At the DFT (PBEsol) level, MgGeN2 [P3m1] (remark: doubtful: the gap is so narrow that the bands may be inverted) shows a CBM effective mass of 0.11 m₀.

At the DFT (PBEsol) level, MgZnO2 [Pm] (under +0.75% shear between [001] and [010]) shows a CBM effective mass of 0.25 m₀.